Simulation summary

We ran r2SCAN+rVV10 with HSE06 band edges on the MoO3(100) [Pnma]/MoTe2(0001) [P6_3/mmc] interface and found that its band offset VBM(MoO3) − VBM(MoTe2) is -3.23 eV and its band offset CBM(MoO3) − CBM(MoTe2) is -1.23 eV. We ran r2SCAN+rVV10 with HSE06 band edges on the ZnTe(110) [F-43m]/CuInTe2(110) [I-42d] interface and found that its band offset VBM(ZnTe) − VBM(CuInTe2) is -0.371 eV and its band offset CBM(ZnTe) − CBM(CuInTe2) is 0.832 eV. We ran r2SCAN+rVV10 with HSE06 band edges on Pnma GdScO3(110) on R-3 MnTiO3(01-12) (remark: 4f levels left out) and found that its band offset VBM(GdScO3) − VBM(MnTiO3) is -1.58 eV and its band offset CBM(GdScO3) − CBM(MnTiO3) is 1.34 eV. We ran r2SCAN+rVV10 on Pm-3m ScPt(111) on Fddd TiSi2(001) and found that its work of separation per unit area is 3.34 J/m², its d_min (film–substrate) is 2.33 angstrom and its work function difference (ScPt minus TiSi2) is 0.691 eV. We ran r2SCAN+rVV10 on YPO4(100) [I4_1/amd]/SrGd2O4(100) [Pnma] and found that its work of separation per unit area is 0.970 J/m², its d_min (film–substrate) is 2.25 angstrom and its interface dipole is 2.22 eV. We ran r2SCAN+rVV10 with HSE06 band edges on the ZrTe2(0001) [P-3m1]/CdBr2(0001) [P6_3mc] interface (remark: this method failed a lab check: a barrier's change between two metals on one substrate) and found that its barrier height Φ_Bn is 1.01 eV and its barrier height Φ_Bp is 2.88 eV. When Eu on AlGaAs2(001) is calculated with r2SCAN with HSE06 band edges (remark: this method failed a lab check: a barrier's change between two contacts on one III–V crystal; this method failed a lab check: a barrier's change between two nitrides or other such compounds on Si or Ge), the barrier height Φ_Bn is 0.429 eV and the barrier height Φ_Bp is 1.31 eV. We ran HSE06 with spin-orbit coupling where it matters, averaged at 300 K, over all directions on BaCdPF (#129) and found that its ⟨m_h*⟩ (HSE06) is 0.76 m₀. We ran r2SCAN+rVV10 on I41/a CaMoO4(001) on C2/c BiVO4(010) and found that its work of separation per unit area is 1.32 J/m², its d_min (film–substrate) is 2.46 angstrom and its interface dipole is -0.591 eV. When PdCu3(110) [Pm-3m]/Na2Te(110) [Fm-3m], lattice match 2 is calculated with r2SCAN+rVV10, the d_min (film–substrate) is 2.61 angstrom and the interface dipole is 0.970 eV. We ran DFT (r2SCAN) on Nb2Ru2Ir (#139) and found that its density is 12.49 g/cm3, its energy above the convex hull of competing phases is 153 meV per atom, its cohesive energy E_c is 6.78 eV/atom and its electronic DOS g(E_F) is 0.67 per eV per atom. We ran r2SCAN+rVV10 on BaHfN2(001) [P4/nmm]/GeTe(11-20) [R3m] and found that its work of separation per unit area is 0.511 J/m², its d_min (film–substrate) is 3.60 angstrom and its interface dipole is -1.97 eV. We ran r2SCAN with HSE06 band edges on the TaSi2/ZnS(001) interface (remark: this method failed a lab check: a barrier's change between two contacts on one III–V crystal; this method failed a lab check: a barrier's change between two nitrides or other such compounds on Si or Ge) and found that its barrier height Φ_Bn is 1.22 eV and its barrier height Φ_Bp is 2.14 eV. We ran DFT (r2SCAN) on Al3Pt/a-Al2O3 (remark: a learned potential made the glass; this method failed a lab check: effective work function on HfO₂) and found that its effective work function (EWF) is 3.68 eV. We ran HSE06 + spin-orbit coupling on GaAs1−xSbx (x = 0.5)/AlAs, pseudomorphic on In0.02Al0.98As(001) and found that its band offset CBM(AlAs) − CBM(GaAs0.5Sb0.5) is -0.114 eV, its band offset VBM(GaAs0.5Sb0.5) − VBM(AlAs) is 1.23 eV, its calculated band gap E_g of GaAs0.5Sb0.5 is 0.862 eV and its calculated band gap E_g of AlAs is 1.98 eV. We ran r2SCAN+rVV10 with HSE06 band edges on the HfO2(001) [P4_2/nmc]/GeAsSe(001) [Pnna] interface and found that its band offset VBM(HfO2) − VBM(GeAsSe) is -2.21 eV and its band offset CBM(HfO2) − CBM(GeAsSe) is 1.82 eV.